Computed values

Q: What does r2SCAN give for a (0 0 1) slab of BaGeY [I4/mmm, #139]?
A: The vacuum work function is 1.81 eV.

Q: What does r2SCAN give for interstitial He in Lu2ReSi3 [P63/mmc]?
A: The change in total magnetic moment of the cell on adding one He atom is 0.00 Bohr magnetons.

Q: What does r2SCAN give for monoclinic lithium metastannate [C2/c, #15]?
A: The ρ is 5.03 g cm⁻³, the energy above the convex hull of competing phases is -45 meV/atom and the E_coh per atom is 4.55 eV atom⁻¹.
As measured, it has a density of 4.98 g/cm³ (β, single crystal, X-ray density, X-ray diffraction).

Q: What does DD-r2SCANH give for BeAl2SiP4 [I-42m]?
A: The offset of the lowest direct gap above the band gap computed with DD-r²SCANH is 0.00 eV.

Task: estimate the r2SCAN with independent particles and HSE06's gap, where absorption reaches 1 per μm result for CaBi7V8O32 [P1] (gap: HSE06, wavelength: 589, thickness: 500) (remark: by direct transitions alone, 0.07 eV above the indirect gap).
Answer: absorption onset (α = 1 μm⁻¹) 1.33 eV

Task: estimate the r2SCAN result for a (1 1 1) slab of CuNi12TaZn2 [I4/mmm, #139].
Answer: vacuum work function 4.85 eV

Q: What does HSE06 give for AlO4Ru [Cmmm, #65]?
A: The theoretical E_gap is 0.60 eV.

Task: estimate the HSE06 result for AuNTh [P4/nmm, #129].
Answer: theoretical E_gap 0.00 eV

Q: What does r2SCAN+rVV10 give for Cd2In8PbSe20Zn4 [P1, #1]?
A: The heat of formation is -0.68 eV atom⁻¹.

Q: What does r2SCAN give for MgRhSn2 [P21/c, #14]?
A: The heat of formation is -0.29 eV atom⁻¹.

Q: What does HSE06 give for thallium(I) orthovanadate [Imm2, #44]?
A: The theoretical E_gap is 3.16 eV.

Task: estimate the r2SCAN result for KTi6O4N4 [P21/m].
Answer: energy above the convex hull of competing phases 4 meV/atom and electronic density of states at the Fermi level N(EF) 0.40 per eV per atom